{"compound": "cadmium scandium carbide CdSc3C", "space_group": "Pm-3m", "method": "PBEsol", "ν_H": 0.283, "polycrystalline longitudinal sound velocity [km s⁻¹]": 5.965, "transverse sound velocity v_t of the polycrystalline aggregate [km s⁻¹]": 3.280, "θ_D from elastic constants [K]": 412.6}
{"compound": "cesium potassium iridium oxide Cs2KIrO6", "space_group": "Fm-3m", "method": "PBEsol", "ν_H": 0.286, "polycrystalline longitudinal sound velocity [km s⁻¹]": 3.489, "transverse sound velocity v_t of the polycrystalline aggregate [km s⁻¹]": 1.911, "θ_D from elastic constants [K]": 242.8}
{"compound": "intermetallic CuPtAl2", "space_group": "Pmmm", "method": "PBEsol", "ν_H": 0.388, "polycrystalline longitudinal sound velocity [km s⁻¹]": 4.704, "transverse sound velocity v_t of the polycrystalline aggregate [km s⁻¹]": 2.010, "θ_D from elastic constants [K]": 282.9}
{"compound": "intermetallic VFeRhPt", "space_group": "Pmmm", "method": "PBEsol", "remark": "doubtful", "ν_H": 0.249, "polycrystalline longitudinal sound velocity [km s⁻¹]": 5.818, "transverse sound velocity v_t of the polycrystalline aggregate [km s⁻¹]": 3.365, "θ_D from elastic constants [K]": 471.3}